Crystal & Symmetry & Functional & Result \\
\hline
BaIr2Si2 & #14 & r2SCAN & C46 -2.5 GPa \\
Ti4ZnSi7 & #119 & r2SCAN & C11 271 GPa; C12 121 GPa; C13 61.0 GPa; C33 209 GPa; C44 116 GPa; C66 155 GPa \\
C24H42As2Br2Pd & #2 & r2SCAN+rVV10 & C11 21.2 GPa; C12 9.5 GPa; C13 11.3 GPa; C22 18.2 GPa; C23 7.8 GPa; C33 16.0 GPa \\
YZr2Sn & #63 & r2SCAN & C11 115 GPa; C12 44.5 GPa; C13 68.4 GPa; C22 173 GPa; C23 43.0 GPa; C33 115 GPa \\
Ca8NiZn2 & #12 & r2SCAN & C46 -2.2 GPa \\
WCr5 & #65 & r2SCAN & C11 302 GPa; C12 89.5 GPa; C13 41.4 GPa; C22 297 GPa; C23 36.6 GPa; C33 349 GPa \\
BaLaAuS3 & Cmcm & r2SCAN+rVV10 & C44 9.8 GPa; C55 28.5 GPa; C66 39.5 GPa \\
LaIr2SnSb & #129 & r2SCAN & C11 195 GPa; C12 90.4 GPa; C13 129 GPa; C33 209 GPa; C44 48.8 GPa; C66 42.7 GPa \\
C12H18N4 & #14 & r2SCAN+rVV10 & C46 -2.6 GPa \\
Sb4S3 & R-3m & r2SCAN+rVV10 & C11 88.6 GPa; C12 34.8 GPa; C13 23.2 GPa; C33 29.7 GPa; C44 20.2 GPa; C14 -9.3 GPa \\
dimolybdenum nitride & #59 & r2SCAN & C44 133 GPa; C55 26.2 GPa; C66 170 GPa \\
In5Se & #12 & r2SCAN & C44 26.6 GPa; C55 15.7 GPa; C66 5.3 GPa; C15 -15.5 GPa; C25 9.9 GPa; C35 -1.9 GPa \\
Cu2GaF6 & #58 & r2SCAN & C11 47.0 GPa; C12 25.2 GPa; C13 53.2 GPa; C22 82.9 GPa; C23 46.6 GPa; C33 137 GPa \\
Dy2NiAs2 & #194 & r2SCAN & C11 183 GPa; C12 81.3 GPa; C13 69.1 GPa; C33 142 GPa; C44 66.6 GPa \\
Ca2Ni2Zn3 & #12 & r2SCAN & C44 57.7 GPa; C55 29.3 GPa; C66 27.6 GPa; C15 -6.0 GPa; C25 11.2 GPa; C35 13.3 GPa \\
Ba2ZrTiO6 & Fm-3m & r2SCAN & C11 316 GPa; C12 101 GPa; C44 108 GPa \\